We ran r2SCAN ΔSCF on r2SCAN+rVV10 geometries on a surface Ga atom (bonded to 2 O and 2 F, and to Cl of the adsorbate; 1.2 Å below the adsorbate-free surface's top heavy atom; one of 2 alike) beside reacted SiMe3Cl (split into C3H9Si (on F) and Cl (on Ga)) on fluorinated β-Ga2O3(010), with 2.9 terminal F and 8.7 bridging F per nm² (coverage 0.73 per nm²) (remark: its lab check passed, but had no case like this; the surface is metastable, as it has a lower form; other products may be lower) and found that its Ga 2p3/2 binding energy shift relative to the substrate peak is 0.89 eV, its Ga 2p3/2 BE shift from the substrate line (initial-state part only) is 0.69 eV and its final-state contribution to the Ga 2p3/2 core-level shift relative to the substrate peak is 0.20 eV.